Calculations on monoclinic Br1 Cl2 I1 K4 in #10 (1 + 1 superlattice) with LDA yield an average bond length from Br to its 6 closest atoms of 3.233 angstrom and an average bond length from I to its 6 closest atoms of 3.308 angstrom.